Relaxed structures from a DFT study of S on N's site at the threading mixed (a+c) dislocation in AlN (P63mc)

They can include metastable forms and reference structures, such as a clean host or a free molecule. Learned potentials proposed many of the starting structures, and made any amorphous part.

The defect in the dipole's cell (Al336N335S, charge +1), relaxed in r2SCAN:
672
Lattice="18.421 -18.8895 1.8583 18.7425 18.8895 -2.6399 0 0 9.9566" pbc="T T T"
N 13.558 11.76 -1.683
N 22.904 11.655 -1.539
Al 27.484 7.237 -1.412
N 16.723 11.742 -1.448
N 19.846 11.695 -1.41
Al 25.94 9.855 -1.27
N 21.59 14.375 -1.261
Al 13.512 9.903 -1.154
N 18.53 14.415 -1.199
N 15.412 14.504 -1.247
Al 24.434 7.21 -1.082
Al 26.064 4.582 -1.049
Al 15.116 7.193 -0.999
Al 22.88 9.872 -0.996
Al 24.471 12.521 -1.014
Al 18.262 7.212 -0.881
Al 21.368 7.202 -0.909
Al 16.666 9.914 -0.929
Al 19.796 9.892 -0.881
Al 15.176 12.652 -0.887
N 20.42 17.102 -0.946
N 17.348 17.165 -0.914
Al 27.891 2.032 -0.769
Al 16.834 4.513 -0.8
Al 19.954 4.519 -0.772
Al 23.031 4.523 -0.846
Al 18.326 12.597 -0.764
Al 21.423 12.569 -0.807
Al 24.832 1.861 -0.682
Al 34.527 1.024 -0.606
Al 31.416 1.253 -0.638
Al 18.673 1.82 -0.584
Al 21.757 1.823 -0.61
Al 29.582 -0.493 -0.521
Al 17.048 15.344 -0.537
Al 20.119 15.289 -0.543
Al 26.616 -0.77 -0.408
N 31.867 4.679 -0.305
Al 18.944 18.02 -0.237
Al 9.448 0.452 -0.068
Al 33.414 3.718 -0.082
Al 28.421 -3.337 0.036
N 7.099 4.411 -0.013
Al 6.566 0.779 0.063
Al 3.515 0.871 0.078
Al 13.177 -3.684 0.231
N 28.971 4.649 0.324
N 8.831 7.089 0.295
Al 5.436 3.536 0.394
N 10.396 9.894 0.436
N 10.376 4.266 0.475
N 27.433 7.252 0.468
Al 30.347 -6.319 0.61
N 8.726 -4.67 0.634
Al 8.624 3.427 0.603
N 11.964 7.11 0.65
N 25.897 9.882 0.614
Al 11.767 -6.375 0.706
Al 30.544 3.901 0.73
Al 7.19 6.198 0.698
N 7.177 -7.278 0.792
N 26.049 4.559 0.832
N 24.412 7.211 0.805
N 13.528 9.923 0.763
Al 29.011 6.408 0.884
N 15.129 7.187 0.914
N 22.853 9.889 0.896
N 24.418 12.562 0.873
Al 10.255 -9.022 0.974
Al 10.278 -3.876 0.998
N 32.708 -1.53 1
N 13.678 4.409 0.961
N 23.04 4.509 1.046
Al 10.36 6.113 1.038
N 18.27 7.209 1.022
N 21.364 7.201 0.986
Al 27.471 9.009 1.039
N 16.668 9.925 0.981
N 19.783 9.905 1.018
N 15.173 12.669 1.019
N 27.94 1.954 1.115
N 16.854 4.494 1.108
N 19.971 4.507 1.128
N 18.299 12.621 1.139
N 21.383 12.599 1.089
Al 8.749 -6.417 1.203
N 5.838 -4.578 1.174
N 24.863 1.827 1.217
Al 11.935 8.956 1.191
Al 32.446 -3.326 1.257
N 34.528 1.061 1.297
N 31.441 1.373 1.256
N 12.503 1.611 1.327
N 15.604 1.763 1.31
N 18.696 1.802 1.318
N 21.782 1.804 1.29
Al 25.979 6.348 1.306
N 29.56 -0.538 1.351
Al 27.616 3.747 1.388
Al 13.558 6.25 1.417
Al 24.411 8.985 1.372
Al 13.564 11.736 1.364
N 20.048 15.326 1.353
N 16.951 15.365 1.359
N 7.806 -1.97 1.503
N 20.508 -0.905 1.52
N 23.584 -0.895 1.5
N 26.644 -0.826 1.486
Al 12.161 3.436 1.539
Al 22.927 6.307 1.543
Al 15.088 9.006 1.469
N 4.747 -1.835 1.618
N 11.323 -1.332 1.631
N 14.35 -0.995 1.631
N 17.43 -0.917 1.561
Al 24.609 3.638 1.636
Al 16.718 6.309 1.6
Al 19.84 6.311 1.636
Al 18.23 9.009 1.593
Al 21.338 8.988 1.56
Al 16.715 11.718 1.629
Al 22.921 11.651 1.55
N 22.329 -14.387 1.716
N 19.215 -14.333 1.736
Al 7.398 -3.751 1.734
N 19.226 -3.613 1.742
N 22.311 -3.615 1.713
Al 34.326 -0.759 1.665
Al 15.321 3.58 1.715
Al 21.544 3.613 1.748
Al 19.845 11.683 1.671
N 18.881 18.057 1.66
N 25.417 -3.588 1.759
Al 31.321 -0.499 1.784
N 9.42 0.485 1.793
Al 18.448 3.613 1.773
N 33.386 3.79 1.788
Al 21.57 14.356 1.822
Al 15.324 14.452 1.768
N 16.155 -14.267 1.894
N 20.931 -11.686 1.871
N 24.077 -11.74 1.926
N 22.541 -9.023 1.924
N 20.925 -6.317 1.863
N 24.045 -6.323 1.893
N 16.165 -3.634 1.856
N 28.544 -3.448 1.937
Al 23.362 0.924 1.927
Al 26.466 1.011 1.869
Al 29.589 1.405 1.921
Al 18.487 14.392 1.862
Al 18.866 -17.966 1.972
N 17.834 -11.645 1.973
N 19.424 -8.993 1.953
N 25.683 -9.035 2.042
N 17.834 -6.309 1.953
Al 4.42 -3.644 1.996
N 6.572 0.82 1.952
Al 14.127 0.833 2.007
N 3.529 0.899 1.976
Al 17.192 0.898 1.985
Al 20.273 0.909 1.966
N 16.337 -8.982 2.126
N 27.192 -6.274 2.057
N 13.15 -3.76 2.097
Al 33.051 2.01 2.051
Al 20.392 17.078 2.129
Al 20.74 -15.292 2.224
N 14.765 -11.609 2.246
N 14.774 -6.343 2.179
Al 19.003 -1.801 2.199
Al 22.079 -1.796 2.167
Al 25.165 -1.755 2.168
Al 28.266 -1.602 2.178
Al 11.178 0.52 2.178
Al 17.316 17.131 2.158
Al 17.673 -15.243 2.31
Al 15.941 -1.825 2.277
Al 9.495 -1.492 2.337
Al 6.362 -1.017 2.288
N 5.458 3.572 2.301
Al 22.471 -12.619 2.425
N 13.264 -8.975 2.445
Al 17.727 -4.508 2.444
Al 20.787 -4.508 2.362
Al 23.884 -4.5 2.373
Al 12.9 -1.971 2.393
Al 3.27 -0.921 2.355
Al 19.373 -12.577 2.454
Al 20.974 -9.905 2.507
Al 24.091 -9.938 2.546
Al 19.392 -7.202 2.516
Al 22.485 -7.217 2.479
N 30.4 -6.179 2.518
Al 27.032 -4.421 2.482
N 8.644 3.439 2.497
N 30.41 3.702 2.496
Al 16.317 -12.531 2.645
Al 17.894 -9.879 2.616
Al 25.615 -7.207 2.574
N 11.714 -6.344 2.584
Al 14.714 -4.554 2.648
N 7.216 6.217 2.607
N 11.722 -11.598 2.665
Al 27.228 -9.968 2.736
Al 16.338 -7.205 2.687
Al 8.203 1.593 2.656
Al 5.125 1.743 2.667
Al 2.048 1.806 2.677
Al 28.741 -7.165 2.843
N 10.149 -3.658 2.769
Al 31.958 4.607 2.81
N 28.955 6.362 2.763
Al 14.836 -9.855 2.877
N 10.204 -8.997 2.855
N 27.424 8.98 2.922
Al 13.294 -12.478 3.037
Al 13.294 -7.21 3.006
N 10.415 6.119 2.961
N 8.691 -6.362 3.082
Al 11.706 -4.556 3.1
N 32.183 -3.459 3.102
Al 7.1 4.368 3.05
N 11.967 8.954 3.11
Al 30.474 -4.363 3.158
N 25.928 6.312 3.192
Al 11.786 -9.854 3.263
N 27.521 3.669 3.253
N 13.585 6.241 3.327
N 24.374 8.967 3.261
N 13.569 11.76 3.268
Al 10.264 -7.25 3.449
N 12.141 3.449 3.43
Al 29.084 4.622 3.44
N 22.888 6.282 3.437
Al 8.795 7.065 3.357
N 15.102 9.013 3.38
N 22.904 11.655 3.439
N 34.256 -0.756 3.548
N 24.547 3.595 3.527
N 16.713 6.3 3.505
N 19.815 6.296 3.536
N 18.224 9.015 3.496
N 21.318 8.983 3.455
Al 10.342 9.851 3.509
N 16.716 11.752 3.539
N 7.293 -3.663 3.599
N 15.299 3.562 3.621
N 21.499 3.582 3.646
Al 10.413 4.285 3.559
Al 27.484 7.237 3.567
N 19.845 11.696 3.569
N 31.292 -0.544 3.654
N 18.415 3.589 3.676
Al 11.945 7.11 3.71
Al 25.939 9.855 3.708
N 21.591 14.375 3.715
N 15.401 14.522 3.68
Al 8.844 -4.627 3.753
N 23.316 0.885 3.828
N 26.421 0.962 3.771
N 29.537 1.318 3.811
Al 13.507 9.915 3.837
N 18.532 14.416 3.763
N 18.875 -17.941 3.873
Al 7.225 -7.259 3.891
N 4.343 -3.596 3.886
N 14.1 0.799 3.901
N 17.157 0.865 3.884
N 20.232 0.875 3.867
N 33.031 2.046 3.931
Al 26.063 4.582 3.929
Al 24.433 7.21 3.896
Al 32.655 -1.624 4.035
Al 13.654 4.449 4.023
Al 15.114 7.195 3.982
Al 22.88 9.872 3.982
Al 24.471 12.521 3.964
N 20.418 17.103 4.03
N 20.753 -15.266 4.126
N 18.963 -1.835 4.097
N 22.042 -1.831 4.067
N 25.134 -1.794 4.071
N 28.224 -1.665 4.074
N 11.158 0.552 4.052
Al 23.031 4.523 4.132
Al 18.261 7.214 4.097
Al 21.368 7.202 4.069
Al 16.663 9.919 4.051
Al 19.795 9.893 4.097
Al 15.161 12.668 4.093
N 17.339 17.169 4.067
N 17.674 -15.215 4.203
N 15.9 -1.865 4.172
N 9.436 -1.382 4.238
N 6.299 -0.96 4.19
Al 27.891 2.033 4.208
Al 16.833 4.513 4.179
Al 19.954 4.52 4.207
Al 18.327 12.599 4.214
Al 21.424 12.569 4.171
N 22.482 -12.597 4.327
Al 5.85 -4.599 4.273
N 17.683 -4.537 4.337
N 20.755 -4.532 4.261
N 23.86 -4.526 4.277
N 12.88 -2.026 4.271
N 3.207 -0.874 4.254
Al 31.41 1.241 4.331
Al 24.833 1.86 4.295
N 19.37 -12.558 4.35
N 20.967 -9.898 4.406
N 19.366 -7.212 4.411
N 22.475 -7.225 4.382
N 26.989 -4.469 4.388
Al 34.508 1.001 4.362
Al 12.504 1.675 4.398
Al 15.587 1.792 4.385
Al 18.673 1.821 4.394
Al 21.756 1.823 4.368
Al 20.126 15.289 4.433
N 16.298 -12.51 4.53
N 17.872 -9.873 4.507
N 24.1 -9.933 4.453
N 25.62 -7.222 4.487
N 14.651 -4.591 4.531
Al 29.57 -0.489 4.474
N 8.151 1.661 4.546
Al 17.086 15.347 4.457
Al 17.397 -17.021 4.598
N 16.294 -7.219 4.575
Al 7.752 -2.045 4.603
Al 17.412 -0.893 4.639
Al 20.484 -0.886 4.598
Al 23.556 -0.87 4.578
Al 26.614 -0.779 4.567
N 1.999 1.847 4.575
N 5.082 1.791 4.565
N 27.249 -9.983 4.651
N 28.749 -7.221 4.736
Al 4.715 -1.866 4.696
Al 11.294 -1.213 4.728
Al 14.336 -0.953 4.707
N 31.874 4.678 4.674
Al 18.948 18.025 4.742
Al 19.252 -14.366 4.819
Al 22.349 -14.418 4.791
N 14.796 -9.864 4.762
Al 19.208 -3.595 4.822
Al 22.28 -3.596 4.789
Al 25.365 -3.56 4.828
N 13.246 -12.504 4.914
N 13.236 -7.239 4.89
Al 20.912 -6.306 4.941
Al 16.163 -3.609 4.943
Al 28.432 -3.414 4.928
Al 9.447 0.452 4.91
Al 33.415 3.709 4.895
Al 16.214 -14.304 4.986
Al 24.068 -11.755 4.996
Al 20.943 -11.7 4.95
Al 19.432 -8.991 5.035
Al 22.529 -9.022 4.999
Al 17.837 -6.297 5.037
Al 24.014 -6.311 4.965
N 11.62 -4.637 4.967
N 30.119 -4.44 5.023
Al 6.564 0.779 5.041
N 7.099 4.411 4.966
Al 17.868 -11.658 5.06
N 11.739 -9.88 5.144
Al 25.653 -9.042 5.107
Al 27.135 -6.264 5.123
Al 3.51 0.871 5.056
Al 16.364 -8.979 5.216
Al 13.177 -3.684 5.209
Al 14.82 -11.63 5.34
N 10.206 -7.282 5.327
Al 14.794 -6.323 5.274
N 28.973 4.65 5.301
N 8.83 7.09 5.275
Al 30.303 -6.344 5.397
Al 5.434 3.536 5.372
N 27.434 7.252 5.446
N 10.383 9.894 5.425
Al 13.308 -8.986 5.54
N 10.376 4.267 5.454
N 8.726 -4.67 5.612
Al 8.624 3.428 5.582
N 11.965 7.116 5.628
N 25.898 9.882 5.593
Al 11.767 -6.375 5.684
Al 30.547 3.901 5.701
Al 7.189 6.198 5.678
Al 11.784 -11.624 5.763
N 7.177 -7.278 5.771
N 26.049 4.56 5.81
N 24.412 7.211 5.783
N 13.514 9.965 5.751
N 32.701 -1.471 5.92
N 13.678 4.412 5.939
Al 29.013 6.409 5.862
N 15.125 7.198 5.893
N 22.853 9.888 5.874
N 24.419 12.561 5.851
Al 10.255 -9.022 5.952
Al 10.278 -3.876 5.976
N 23.039 4.51 6.024
Al 10.361 6.116 6.016
N 18.268 7.212 6
N 21.364 7.201 5.964
Al 27.471 9.009 6.017
N 16.666 9.931 5.957
N 19.783 9.904 5.996
N 15.159 12.704 6.004
N 27.943 1.956 6.093
N 16.852 4.497 6.086
N 19.97 4.508 6.106
N 18.303 12.623 6.117
N 21.385 12.597 6.067
Al 8.749 -6.417 6.181
N 5.838 -4.578 6.152
N 31.44 1.379 6.227
N 24.859 1.832 6.194
Al 11.933 8.965 6.168
N 29.564 -0.536 6.347
N 34.529 1.074 6.265
N 12.503 1.612 6.305
N 15.604 1.764 6.288
N 18.695 1.803 6.296
N 21.78 1.806 6.268
Al 25.98 6.349 6.284
Al 13.503 11.816 6.339
N 20.075 15.326 6.33
Al 32.683 -3.214 6.384
Al 27.617 3.75 6.364
Al 13.557 6.255 6.395
Al 15.08 9.024 6.443
Al 24.412 8.985 6.351
N 17.04 15.369 6.352
N 17.346 -16.988 6.492
N 7.806 -1.97 6.481
N 17.429 -0.917 6.539
N 20.505 -0.904 6.498
N 23.576 -0.892 6.476
N 26.624 -0.81 6.457
Al 12.161 3.437 6.517
Al 22.927 6.307 6.522
Al 21.338 8.987 6.539
Al 22.923 11.649 6.528
N 4.746 -1.834 6.596
N 11.323 -1.332 6.609
N 14.349 -0.995 6.609
Al 24.607 3.641 6.614
Al 16.715 6.314 6.577
Al 19.839 6.312 6.614
Al 18.227 9.012 6.571
Al 16.707 11.726 6.599
Al 19.847 11.68 6.648
N 18.905 18.065 6.637
N 22.328 -14.388 6.695
N 19.212 -14.337 6.714
Al 7.399 -3.751 6.712
N 19.223 -3.612 6.721
N 22.304 -3.613 6.691
N 25.395 -3.579 6.736
Al 34.334 -0.733 6.652
Al 15.32 3.582 6.693
Al 21.543 3.615 6.726
N 20.93 -11.688 6.85
N 20.924 -6.317 6.841
N 16.165 -3.634 6.835
N 28.433 -3.408 6.832
Al 31.325 -0.486 6.78
N 9.419 0.485 6.772
Al 26.461 1.022 6.846
Al 18.447 3.615 6.751
N 33.386 3.792 6.766
Al 21.586 14.353 6.802
Al 15.416 14.479 6.801
Al 18.857 -17.97 6.949
N 16.153 -14.271 6.872
N 24.077 -11.74 6.905
N 19.423 -8.994 6.931
N 22.54 -9.023 6.903
N 17.833 -6.309 6.931
N 24.041 -6.321 6.872
N 6.572 0.82 6.93
Al 20.271 0.91 6.944
Al 23.359 0.927 6.904
Al 29.6 1.437 6.91
Al 18.533 14.387 6.857
N 17.833 -11.646 6.951
N 25.682 -9.033 7.019
N 27.182 -6.255 7.038
Al 30.011 -4.364 7.032
Al 4.422 -3.643 6.973
Al 14.127 0.833 6.985
N 3.528 0.9 6.954
Al 17.192 0.898 6.964
Al 33.052 2.013 7.032
N 16.338 -8.982 7.105
N 13.15 -3.76 7.075
Al 22.074 -1.795 7.145
Al 25.152 -1.745 7.147
Al 28.23 -1.566 7.133
Al 17.346 17.142 7.139
Al 20.406 17.078 7.109
Al 20.737 -15.294 7.202
N 14.766 -11.609 7.224
N 14.774 -6.343 7.157
Al 19.001 -1.801 7.177
Al 11.178 0.521 7.156
Al 17.669 -15.25 7.286
N 30.325 -6.198 7.307
Al 20.783 -4.508 7.341
Al 15.94 -1.825 7.255
Al 9.496 -1.492 7.315
Al 6.362 -1.016 7.266
Al 3.271 -0.92 7.333
N 5.458 3.573 7.279
Al 19.372 -12.579 7.433
Al 22.47 -12.619 7.403
N 13.264 -8.975 7.423
Al 17.725 -4.508 7.423
Al 23.87 -4.498 7.351
Al 12.9 -1.97 7.371
Al 20.973 -9.905 7.485
Al 24.09 -9.937 7.524
Al 19.391 -7.202 7.494
Al 22.484 -7.217 7.458
Al 26.967 -4.413 7.47
N 8.644 3.44 7.475
N 30.407 3.694 7.469
Al 16.317 -12.534 7.622
N 11.724 -11.599 7.643
Al 17.894 -9.88 7.594
Al 25.612 -7.206 7.553
N 11.715 -6.344 7.562
Al 14.713 -4.554 7.626
Al 8.203 1.594 7.634
Al 5.125 1.744 7.645
N 7.219 6.221 7.586
Al 27.223 -9.968 7.72
Al 16.337 -7.205 7.665
N 10.15 -3.658 7.746
Al 2.049 1.808 7.655
N 28.956 6.36 7.742
N 10.205 -8.998 7.833
Al 28.752 -7.154 7.806
Al 31.955 4.604 7.788
Al 14.836 -9.855 7.855
N 10.416 6.12 7.938
N 27.424 8.979 7.9
Al 13.296 -12.479 8.015
Al 13.294 -7.21 7.985
Al 7.101 4.37 8.029
N 8.692 -6.362 8.059
Al 11.706 -4.556 8.078
N 32.557 -3.226 8.13
N 11.971 8.95 8.085
Al 11.787 -9.854 8.241
N 27.521 3.669 8.23
N 25.928 6.312 8.17
N 24.374 8.967 8.239
N 13.585 6.241 8.306
Al 8.799 7.071 8.336
Al 10.265 -7.25 8.427
N 12.141 3.449 8.408
Al 29.085 4.62 8.419
N 22.888 6.282 8.416
N 15.108 9.01 8.353
N 21.318 8.982 8.434
N 34.307 -0.703 8.539
N 24.547 3.597 8.505
Al 10.412 4.286 8.536
N 16.714 6.299 8.482
N 19.816 6.296 8.514
N 18.226 9.012 8.474
Al 10.359 9.868 8.481
N 7.296 -3.663 8.576
N 15.299 3.562 8.6
N 21.499 3.582 8.625
Al 8.847 -4.627 8.73
N 31.328 -0.523 8.652
N 26.419 0.967 8.748
N 18.416 3.589 8.654
Al 11.945 7.11 8.688
N 18.874 -17.938 8.849
N 20.232 0.875 8.845
N 23.317 0.886 8.806
N 29.543 1.325 8.795
Al 7.226 -7.259 8.869
N 4.353 -3.596 8.863
N 14.101 0.799 8.88
N 17.158 0.865 8.862
N 33.039 2.058 8.916
N 22.044 -1.83 9.046
N 28.212 -1.647 9.028
Al 32.726 -1.577 9.043
N 11.159 0.552 9.03
Al 13.654 4.448 9.001
N 20.754 -15.265 9.104
N 18.964 -1.835 9.075
N 25.136 -1.79 9.05
N 17.674 -15.212 9.18
N 20.759 -4.532 9.24
N 12.881 -2.026 9.249
N 15.9 -1.865 9.151
N 9.437 -1.382 9.216
N 6.304 -0.96 9.168
N 3.217 -0.873 9.231
N 19.371 -12.557 9.328
N 22.483 -12.595 9.305
Al 5.856 -4.6 9.251
N 17.684 -4.537 9.316
N 23.87 -4.523 9.256
N 20.969 -9.896 9.384
N 24.106 -9.928 9.432
N 19.368 -7.211 9.39
N 22.481 -7.223 9.361
N 27.026 -4.44 9.379
Al 12.504 1.675 9.376
Al 15.587 1.792 9.363
N 16.298 -12.509 9.508
N 17.872 -9.873 9.486
N 25.64 -7.211 9.466
N 14.651 -4.591 9.509
N 8.153 1.661 9.524
N 5.085 1.792 9.543
Al 17.398 -17.016 9.576
N 27.257 -9.97 9.634
N 16.294 -7.219 9.553
Al 7.755 -2.045 9.581
Al 17.412 -0.893 9.618
Al 20.485 -0.886 9.577
Al 23.557 -0.869 9.559
N 2.006 1.85 9.553
N 14.796 -9.864 9.741
N 28.817 -7.165 9.738
Al 4.722 -1.866 9.675
Al 11.295 -1.213 9.706
Al 14.336 -0.953 9.686
Al 19.252 -14.365 9.797
Al 22.35 -14.416 9.769
S 30.535 -4.181 9.772
Al 19.21 -3.595 9.801
Al 22.284 -3.596 9.769
Al 25.372 -3.553 9.817
N 13.245 -12.506 9.893
Al 20.944 -11.699 9.929
N 13.236 -7.239 9.868
Al 20.915 -6.306 9.919
Al 24.023 -6.309 9.944
N 11.62 -4.637 9.945
Al 16.164 -3.609 9.921
Al 16.214 -14.303 9.965
Al 24.07 -11.752 9.975
Al 17.868 -11.657 10.038
Al 19.433 -8.991 10.013
Al 22.532 -9.021 9.978
Al 17.838 -6.297 10.015
N 11.739 -9.88 10.122
Al 25.659 -9.035 10.089
Al 27.163 -6.25 10.108
Al 16.364 -8.98 10.194
Al 14.819 -11.631 10.318
N 10.206 -7.282 10.305
Al 14.795 -6.323 10.252
Al 13.308 -8.986 10.518
Al 11.784 -11.625 10.742
N 17.359 -16.975 11.473
